Compound  Symmetry  System  Theory  Volume per atom [Å^3/atom]
BeZnTe₂ (beryllium zinc telluride)  P4̄m2  under uniaxial strain of +0.8% in the [110] direction  DFT (r2SCAN)  25.6